DFT results

When a slab model of the (110) surface of Ba2AuSb (~12 Å thick, indexed on the ordered crystal's axes, outermost Sb replaced by P) is calculated with HSE06, the electron affinity χ is 2.1 eV.

We ran HSE06 on the (010) surface of In3Ga2P4Sb (Cm) (6.2 Å film) and found that its electron affinity χ is 4.5 eV.